tetragonal Hf0.5Zr0.5O2 in P42/nmc with non-compensating O vacancies at 1.56% of the O sites, Hf16Zr16O63 SQS supercell, one configuration, matched to the polar phase's (111) plane at +2% biaxial strain, own lowest-energy orientation; DFT-r2SCAN (remark: not checked against measurements; the tetragonal cell is distorted, and is tetragonal only on average); shortest edge of the pseudocubic cell 5.102 Å; middle edge of the pseudocubic cell 5.109 Å; longest edge of the pseudocubic cell 5.257 Å
polar orthorhombic (Pca21) ZrO2 with Ca on 3.12% of the cation sites and compensating vacancies on 1.56% of the O sites, clamped to the polar phase's (111) plane at +3% biaxial strain, in its own lowest orientation, one quasi-random Zr31CaO63 cell; DFT-PBEsol (remark: not checked against measurements); shortest edge of the pseudocubic cell 5.119 Å; middle edge of the pseudocubic cell 5.131 Å; longest edge of the pseudocubic cell 5.317 Å
polar o-HfO2 with 3.12% of the cations replaced by Mg and 1.56% of the O sites left vacant as compensation, Hf31MgO63 SQS supercell, one configuration, matched to the polar phase's (001) plane at -3% biaxial strain, own lowest-energy orientation; DFT (LDA) (remark: not checked against measurements); shortest edge of the pseudocubic cell 4.826 Å; middle edge of the pseudocubic cell 5.019 Å; longest edge of the pseudocubic cell 5.235 Å
(Gd, Si)-codoped HfO2 in the antipolar Pbca structure (6.25% and 3.12% cation substitution, respectively, with compensating vacancies at 1.56% of O sites), σ = 0, single SQS configuration, Hf29Gd2SiO63; r2SCAN+rVV10 (remark: not checked against measurements); shortest edge of the pseudocubic cell 5.020 Å; middle edge of the pseudocubic cell 5.077 Å; longest edge of the pseudocubic cell 5.223 Å